{"formula": "orthorhombic BaPF", "sg": "#63", "xc": "DFT-r2SCAN", "interband ε2 (0.5 eV)": 35, "interband ε2 (0.75 eV)": 6.0, "interband ε2 (1 eV)": 2.0, "interband ε2 (1.25 eV)": 0.93, "interband ε2 (1.5 eV)": 0.51, "interband ε2 (2 eV)": 0.22}
{"formula": "tetragonal NbMnPt2", "sg": "#123", "xc": "DFT-r2SCAN", "interband ε2 (3 eV)": 27, "interband ε2 (5 eV)": 8.8}
{"formula": "hexagonal ScNi2Zn3", "sg": "#191", "xc": "DFT-r2SCAN", "interband ε2 (0.5 eV)": 39, "interband ε2 (0.75 eV)": 27, "interband ε2 (1 eV)": 25, "interband ε2 (1.25 eV)": 15, "interband ε2 (1.5 eV)": 14, "interband ε2 (2 eV)": 12}
{"formula": "Sc3Pd12Al", "sg": "P4/mmm", "xc": "DFT-r2SCAN", "interband ε2 (0.5 eV)": 67, "interband ε2 (0.75 eV)": 22, "interband ε2 (1 eV)": 13, "interband ε2 (1.25 eV)": 12, "interband ε2 (1.5 eV)": 16, "interband ε2 (2 eV)": 27}
{"formula": "tetragonal Y5P4O", "sg": "#79", "xc": "DFT-r2SCAN", "interband ε2 (0.5 eV)": 11, "interband ε2 (0.75 eV)": 7.7, "interband ε2 (1 eV)": 3.6, "interband ε2 (1.25 eV)": 1.5, "interband ε2 (1.5 eV)": 1.2, "interband ε2 (2 eV)": 6.1}
{"formula": "rhombohedral Sc2MgAu4Ga", "sg": "#166", "xc": "DFT-r2SCAN", "interband ε2 (0.5 eV)": 141, "interband ε2 (0.75 eV)": 60, "interband ε2 (1 eV)": 35, "interband ε2 (1.25 eV)": 24, "interband ε2 (1.5 eV)": 16, "interband ε2 (2 eV)": 10}
{"formula": "tetragonal Y2GaAlC", "sg": "#123", "xc": "DFT-r2SCAN", "interband ε2 (0.5 eV)": 9.6, "interband ε2 (0.75 eV)": 21, "interband ε2 (1 eV)": 25, "interband ε2 (1.25 eV)": 32, "interband ε2 (1.5 eV)": 32, "interband ε2 (2 eV)": 25}
{"formula": "MgTa2Rh3", "sg": "P4/mmm", "xc": "DFT-r2SCAN", "interband ε2 (3 eV)": 15, "interband ε2 (5 eV)": 12}